Within r2SCAN, an O atom (bonded to 1 In and 2 Ga; 2.88 Å from the defect) at an O vacancy holding two H (charge 0; as two H on metals; the missing O was bonded to 1 In and 2 Ga; nearest metals Ga at 2.1 Å, Ga at 2.4 Å, In at 2.5 Å, Ga at 2.9 Å and Ga at 3.3 Å) in amorphous In-Ga-Zn oxide (In:Ga:Zn = 1:4:1) (remark: such values missed their lab check; a learned potential made the glass) is found to have an oxygen-17 quadrupolar coupling C_Q of 4.16 MHz and an asymmetry parameter of the nuclear quadrupole interaction of 0.36.
Within HSE06//r²SCAN+rVV10, the reaction H(g) → H(surface) on initially clean Si(111)-(2×2) adatom–rest-atom surface after adsorption of 2.6 H atoms per nm² (1.53 nm² surface cell) (remark: r2SCAN+rVV10 missed its lab check on metals; a rebuilt layer, which a real surface needn't reach) is found to have a mean differential reaction energy over the range from zero to this coverage of -3.39 eV.
Within HSE06 on r²SCAN geometries, an O atom (bonded to 3 Ga at 1.82 to 1.90 Å) in amorphous Ga2O3 (defect-free, quenched sample 2) (remark: such values missed their lab check; a learned potential made the glass) is found to have an oxygen-17 quadrupolar coupling C_Q of 5.45 MHz.
Within r²SCAN+rVV10, S/Al(111) with 3.6 S atoms nm⁻² adsorbed on the originally clean surface (0.83 nm² surface cell) (remark: from a provisional projection) is found to have a bond-averaged S–Al ICOHP for added S with 3-fold Al coordination in an fcc hollow of -4.34 eV and an average order of the S–Al bonds as given by ICOBI for added sulfur occupying an fcc hollow and attached to 3 Al of 0.63.
Within r²SCAN with HSE06 band edges, interstitial Mo (Mo_i) in HfO2 (hafnium dioxide) (Pca21) (remark: a lower state may be missing; less sure for a partly filled d or f shell; an unsure finite-size correction; the host's gap may be too narrow) is found to have a (6+/5+) transition level above the valence band of 1.00 eV, a (6+/5+) transition level below the conduction band of 5.08 eV, a (5+/4+) transition level above the valence band of 1.42 eV, a (5+/4+) transition level below the conduction band of 4.66 eV, a (4+/3+) transition level above the valence band of 2.05 eV and a (4+/3+) transition level below the conduction band of 4.03 eV.
Within r2SCAN, H_i in amorphous InGaZnO4 generated with a cooling rate of 3 K/ps (O bonded to In ×1, Ga ×1 and Zn ×1, mean of such sites) (remark: a learned potential made the glass; not checked against measurements) is found to have an energy relative to the average O site, charge +1 of -0.10 eV.
Within r2SCAN, MoSi2 (moly disilicide) (I4/mmm) (C11b-type, [100] compression, transverse and shear stresses relaxed) (remark: past the first instability in r2SCAN) is found to have a lateral strain normal to both the load axis and [010] at 12% axial compression of 2.4 %, a lateral strain normal to both the load axis and [010] at 14% axial compression of 3.1 %, a lateral strain normal to both the load axis and [010] at 15.1% axial compression of 3.6 %, a lateral strain normal to both the load axis and [010] at 16% axial compression of 4.0 %, a lateral strain normal to both the load axis and [010] at 16.2% axial compression of 1.7 % and a lateral strain normal to both the load axis and [010] at 16.5% axial compression of 1.5 %.
gaseous InMe3(SMe2) (name: (dimethyl sulfide)trimethylindium) was studied in B2GP-PLYP-D3(BJ)//ωB97X-D3(BJ) (remark: not checked against measurements; the ion is at best metastable), where its VDE (fragmented anion, loosely held together) equals 1.10 eV.